Computed values

TiPt6Pd (P4/mmm), at 15 GPa by r²SCAN+SOC -> computed band gap 0.00 eV
AgBC4P2N2 (Cmm2) by DFT (PBEsol) -> lowest optical phonon at the zone centre (negative if imaginary) -28.81 cm⁻¹, mean electronic relative permittivity 3.242, long-wavelength refractive index (mean over directions) 1.801
IrGe2 (Pnnm) by HSE06 hybrid DFT (remark: without LO-TO splitting) -> highest zone-center phonon frequency 277 cm⁻¹
RaMgAsH (P3m1) by r2SCAN meta-GGA -> mean electron effective mass 0.34 electron masses
Ti4CoP (I422) by DFT (PBEsol) -> elastic constant C33 216.3 GPa, elastic constant C44 66.94 GPa, Drude plasma energy (mean over directions) 2.639 eV, Drude plasma energy (in the basal plane) 2.568 eV, Drude plasma energy (along c) 2.776 eV, resistivity times mean free path, ρλ (mean over directions) 13.27 10⁻¹⁶ Ω m²
MgAgAl4 (C2/m), +2.4% biaxial strain in the (001) plane, other dimensions held by LDA (VWN) -> computed band gap 0.00 eV
MgNb2S6 (C2/m) by MS0 (remark: doubtful: it includes the strain energy of another functional's geometry) -> formation energy -0.89 eV per atom
GdGa3O6 (R3) by DFT (PBEsol) -> largest spin moment on one atom 6.832 μB
Cs2SrOsO6 (Fm-3m) by SevenNet-l3i5+D3(BJ) (machine-learned potential) -> longitudinal speed of sound in a polycrystal 4.284 km/s, transverse speed of sound in a polycrystal 2.271 km/s, elastic Debye temperature 292.1 K
AgCdGaSe3 (Cm) by r2SCAN meta-GGA -> volume 26.2 Å³ per atom
InN (F-43m), +2.4% biaxial strain in the (001) plane, other dimensions held by DFT (PBEsol) -> energy relative to the unstrained cell 14.63 meV/atom, mean in-plane stress, positive in tension 6.202 GPa
Ti3RuCN3 (P4mm) by PET-MAD-S 1.6 (machine-learned potential) -> formation energy -1.18 eV per atom